{"compound": "interstitial O in amorphous In-Ga-Zn oxide (In:Ga:Zn = 5:1:3)", "method": "HSE06 (relaxed in HSE06)", "remark": "a learned potential made the glass; not checked against measurements, and a related check on crystals missed", "standard deviation over sites of the effective correlation energy U [eV]": 0.34}
{"compound": "substitutional nitrogen impurity (N_O) in amorphous In-Ga-Zn-O of composition In:Ga:Zn = 2:1:3", "method": "HSE06", "remark": "a learned potential made the glass; not checked against measurements, and a related check on crystals missed; a single hole may be bound too weakly", "standard deviation over sites of the effective correlation energy U [eV]": 0.32}
{"compound": "N-for-O substitution in amorphous In-Zn oxide with 1 In to every 2 Zn", "method": "HISS", "remark": "a learned potential made the glass; not checked against measurements, and a related check on crystals missed; a single hole may be bound too weakly", "standard deviation over sites of the effective correlation energy U [eV]": 0.71}
{"compound": "N on O's site in amorphous InGaZnO4", "method": "HSE06 (relaxed in HSE06)", "remark": "a learned potential made the glass; not checked against measurements, and a related check on crystals missed", "standard deviation over sites of the effective correlation energy U [eV]": 0.52}
{"compound": "O interstitial in amorphous In-Ga-Zn-O (In:Ga:Zn = 3:1:2)", "method": "HSE06 (relaxed in HSE06)", "remark": "a learned potential made the glass; not checked against measurements, and a related check on crystals missed", "standard deviation over sites of the effective correlation energy U [eV]": 0.44}
{"compound": "substitutional nitrogen impurity (N_O) in amorphous In-Ga-Zn-O of composition In:Ga:Zn = 3:1:1", "method": "HISS", "remark": "a learned potential made the glass; not checked against measurements, and a related check on crystals missed; a single hole may be bound too weakly", "standard deviation over sites of the effective correlation energy U [eV]": 0.54}
{"compound": "oxygen interstitial (O_i) in amorphous In-Ga oxide with In:Ga = 1:1", "method": "HSE06 (relaxed in HSE06)", "remark": "a learned potential made the glass; not checked against measurements, and a related check on crystals missed", "standard deviation over sites of the effective correlation energy U [eV]": 0.44}
{"compound": "substitutional nitrogen impurity (N_O) in amorphous In-Ga-Zn-O of composition In:Ga:Zn = 1:2:1", "method": "r2SCAN", "remark": "a learned potential made the glass; not checked against measurements, and a related check on crystals missed; a single hole may be bound too weakly", "standard deviation over sites of the effective correlation energy U [eV]": 0.74}
{"compound": "substitutional nitrogen impurity (N_O) in amorphous In-Ga-Zn-O of composition In:Ga:Zn = 5:1:6", "method": "r2SCAN", "remark": "a learned potential made the glass; not checked against measurements, and a related check on crystals missed; a single hole may be bound too weakly", "standard deviation over sites of the effective correlation energy U [eV]": 0.50}
{"compound": "interstitial O in amorphous In-Ga-Zn oxide (In:Ga:Zn = 4:2:3)", "method": "HSE06 (relaxed in HSE06)", "remark": "a learned potential made the glass; not checked against measurements, and a related check on crystals missed", "standard deviation over sites of the effective correlation energy U [eV]": 0.48}
{"compound": "N-for-O substitution in amorphous In-Ga oxide with 2 In to every 1 Ga", "method": "HSE06", "remark": "a learned potential made the glass; not checked against measurements, and a related check on crystals missed; a single hole may be bound too weakly", "standard deviation over sites of the effective correlation energy U [eV]": 0.62}
{"compound": "substitutional nitrogen impurity (N_O) in amorphous In-Ga-Zn-O of composition In:Ga:Zn = 2:1:1", "method": "HSE06", "remark": "a learned potential made the glass; not checked against measurements, and a related check on crystals missed; a single hole may be bound too weakly", "standard deviation over sites of the effective correlation energy U [eV]": 0.62}